compound  symmetry  functional  result
Ag4Zn3  I4/mmm  r2SCAN+rVV10  mass density 9.61 g/cc; energy relative to competing phases 14 meV per atom; atomization energy per atom 2.57 eV per atom; density of states at the Fermi level 0.24 per eV per atom
FeSi-type RuSi  P213  DFT-r2SCAN  crystal elongation from the Wulff construction 1; equilibrium crystal shape (ECS) flatness 1; Wulff-shape surface energy Σγ_hkl A_hkl/ΣA_hkl 2.347 J m-2; 5 nm particle formation energy -0.419 eV per atom
monoclinic Y₂IrGe  No. 11  DFT-r2SCAN  computed bandgap energy 0.00 eV
orthorhombic BaMgO₂(001) slab  No. 62  the study of adsorption in HSE06 (starting from r2SCAN's structures)  HSE06 ΔE_ads(F) 0.252 eV